AlMe2Cl adsorbed on bare Si0.5Ge0.5(100), with buckled dimers (p(2×2)) (coverage 0.82 per nm², reacted: split into AlCH3Cl (on Ge and Si) and CH3 (on Si), 1 Al-C bond opened) was studied in r2SCAN+rVV10 (remark: this method missed its lab check; one random arrangement of the alloy; counts from the monomer, though the vapour can be largely dimers; other products may be lower), where its reaction energy for chemisorption from the gas, with reaction at the surface (negative = exothermic) equals -2.41 eV.
the gas-phase reaction WCl5(py) → WCl5 + pyridine (py: pyridine) was studied in PBE0-D3(BJ) (remark: this method missed its lab check; spin-orbit coupling is treated only roughly), where its bond strength as the dissociation enthalpy at T = 298 K equals 121.0 kJ mol⁻¹ and its ΔrS(298 K, 1 bar) equals 172 J/(mol K).
Within optB88-vdW//rev-vdW-DF2, MoO(NH)Cl* on the Mo/N-terminated β-Mo<sub>2</sub>N(001) surface (remark: the same calculation in rev-vdW-DF2 missed its lab check) is found to have a ΔE<sub>f</sub> (vs. Mo(s), HCl(g), NH<sub>3</sub>(g), H<sub>2</sub>O(g), H<sub>2</sub>(g)) of -3.19 eV.
cubic zinc-blende Al<sub>0.67</sub>Sc<sub>0.33</sub>N with 4.17% of the cations substituted by Gd (zero external stress, random alloy modelled by one Al<sub>30</sub>Sc<sub>16</sub>Gd<sub>2</sub>N<sub>48</sub> SQS) was studied in r2SCAN meta-GGA (remark: not checked against measurements), where its cell parameter a equals 4.577 Å.
Within r2SCAN + Kubo-Greenwood on PBEsol geometries, random substitution of hafnium by silicon in HfSi<sub>2</sub> in Cmcm, orthorhombic (5.9 defects per 100 lattice sites, i.e. 18% of the Hf sublattice, static lattice, directionally averaged) (remark: not checked against measurements; many defects may have changed form on relaxing) is found to have a residual electrical resistivity of 143 μΩ-cm and a ρ<sub>res</sub>/c (c = defect concentration) of 24 μΩ cm per % of sites.
Within ωB97M-V/SMD//B3LYP-D4 with 12 explicit outer waters, the aqueous equilibrium [Ga(OH)(H2O)5]²⁺ ⇌ [Ga(OH)2(H2O)4]⁺ + H⁺ (remark: this method missed its lab check; the method's mean absolute error on like measurements is 1.6 log units; a structure keeps a stray imaginary mode) is found to have a dissociation constant (pKa, 25 °C) of 4.0 and a standard free energy of reaction (ΔG°_r, 25 °C) of 22.9 kJ mol⁻¹.
Within a collision-limit estimate on r2SCAN-D4//PBE0-D3(BJ), the gas-phase reaction SiCl2(OH2) → SiCl2 + H2O (remark: not checked against measurements) is found to have an upper limit of log10 k∞ (k∞ in s⁻¹) at 200 °C of 11.3, an upper limit of log10 k∞ (k∞ in s⁻¹) at 300 °C of 12.2 and an upper limit of log10 k∞ (k∞ in s⁻¹) at 400 °C of 12.8.
A C atom (in CH3O; bonded to 3 H and O) of reacted Hf(OMe)4 (split into C3H9HfO3 (on O and Si) and CH3O (on Si)) on dried amorphous SiO<sub>2</sub> substrate with exposed, strained silicon sites and 1.4 × 10¹⁴ free OH groups per cm² (surface coverage 0.69 nm⁻²) was studied in r2SCAN ΔSCF on r2SCAN+rVV10 geometries (remark: not checked against measurements; one small patch, and a learned potential made the glass; the surface is metastable, as it has a lower form; other products may be lower), where its C 1s ΔBE vs. C bonded to 3 H and O in Hf(OMe)4 gas equals -0.09 eV, its initial-state part of the C 1s shift (relative to C bonded to 3 H and O in gaseous Hf(OMe)4) equals 0.65 eV and its final-state (screening) part of the C 1s shift (relative to C bonded to 3 H and O in gaseous Hf(OMe)4) equals -0.74 eV.
gaseous InBr3 (name: indium tribromide) was studied in CCSD(T)//ωB97X-D3(BJ) (remark: not checked against measurements), where its VIE equals 10.89 eV, its adiabatic ionization energy (AIE) equals 10.27 eV, its vertical EA equals 1.23 eV, its adiabatic electron affinity E<sub>ea</sub> equals 2.42 eV and its vertical detachment energy of the anion equals 3.34 eV.
Within r2SCAN+rVV10, an anatase TiO<sub>2</sub> supercell of 8 formula units with 2 Sc substituting for Ti and 2 F for O (most stable configuration found, cell and ions fully relaxed, C2/m symmetry, ideal anatase axes (a ≤ b)) (remark: not checked against measurements) is found to have a lattice parameter along the a axis of 3.802 Å, a lattice parameter b of 3.850 Å, a lattice constant c of 9.838 Å, a volume per formula unit of 35.99 Å³ and a largest deviation of α, β or γ from 90° of 1.1 deg.
Within r2SCAN meta-GGA, Ni2CuSn in Fm-3m (r2SCAN structure) (remark: the lattice has imaginary phonons at 295 K in one or more functionals) is found to have a ballistic-limit conductance per cross-sectional area, current crossing the (001) plane of 1.07 ×10¹⁵ S/m², a ballistic-limit conductance per cross-sectional area, current crossing the (110) plane of 1.04 ×10¹⁵ S/m² and a ballistic-limit conductance per cross-sectional area, current crossing the (111) plane of 1.07 ×10¹⁵ S/m².
Within RPBE//rev-vdW-DF2, Ir(EtCp)(CO)2 adsorbed on Ir(111) (remark: the same calculation in rev-vdW-DF2 missed its lab check on binding energies) is found to have a harmonic free energy of adsorption at 10 Pa and 200 °C of 0.39 eV, a harmonic free energy of adsorption at 10 Pa and 300 °C of 0.71 eV and a harmonic free energy of adsorption at 10 Pa and 400 °C of 1.02 eV.